At the rSCAN level, IrAsTe [Pmn21] (-2% biaxial strain in the (100) plane) shows an energy difference ΔE with respect to the unstrained lattice of 15.49 meV/atom and an avg. in-plane stress (+ = tension) of -6.156 GPa.

According to r²SCAN+D3(BJ), YHBr₂ [P6₃/mmc, no. 194] has a frequency of the lowest Γ-point optical mode (negative values denote imaginary frequencies) of 18.44 1/cm.

According to r2SCAN, YScO₄ [Cm, no. 8] (biaxially strained by +1% in the (010) plane) (remark: without LO-TO splitting) has a highest phonon wavenumber at q = 0 (without LO–TO splitting) of 920 1/cm.

According to HSE03, Al₅InAs₆ [P-31m, no. 162] has a volume per atom of 19.0 Å³ per atom.